Calculated properties

InMoOF$_{2}$ (P4/mmm) by r2SCAN+U → shear modulus 41.3 GPa, Young's modulus 110 GPa, Poisson ratio 0.33, density 5.90 g/cm³, hydrostatic bulk modulus 109 GPa, universal anisotropy index 3.3
SmAuBi2 (P4/nmm) by r2SCAN+rVV10 → shear modulus 23.6 GPa, Young's modulus 63.9 GPa, Poisson ratio 0.35, density 12.2 g/cm³, hydrostatic bulk modulus 72.5 GPa, universal anisotropy index 0.45
Mn$_{2}$Bi$_{3}$ (R$\bar{3}$c) by r2SCAN meta-GGA → shear modulus 15.1 GPa, Young's modulus 41.1 GPa, Poisson ratio 0.36, density 9.22 g/cm³, hydrostatic bulk modulus 48.5 GPa, universal anisotropy index 0.19
Hf$_{2}$RhAu$_{3}$ (P4mm) by r2SCAN meta-GGA → shear modulus 45.8 GPa, Young's modulus 127 GPa, Poisson ratio 0.38, density 16.4 g/cm³, hydrostatic bulk modulus 179 GPa, universal anisotropy index 9.8
Y$_{2}$NbIr$_{4}$Si$_{3}$ (P$\bar{4}$m2) by r2SCAN meta-GGA → shear modulus 64.3 GPa, Young's modulus 174 GPa, Poisson ratio 0.35, density 10.8 g/cm³, hydrostatic bulk modulus 191 GPa, universal anisotropy index 0.35
TiCu$_{2}$ (P6/mmm) by r2SCAN meta-GGA → shear modulus 64.6 GPa, Young's modulus 169 GPa, Poisson ratio 0.31, density 7.46 g/cm³, hydrostatic bulk modulus 150 GPa, universal anisotropy index 0.70
RbBa(NH2)3 (C2/c) by r2SCAN meta-GGA → shear modulus 9.0 GPa, Young's modulus 23.0 GPa, Poisson ratio 0.28, density 2.99 g/cm³, hydrostatic bulk modulus 16.2 GPa, universal anisotropy index 1.1
BaPt$_{2}$GaSi (P4/nmm) by r2SCAN meta-GGA → shear modulus 16.5 GPa, Young's modulus 46.9 GPa, Poisson ratio 0.42, density 10.2 g/cm³, hydrostatic bulk modulus 101 GPa, universal anisotropy index 14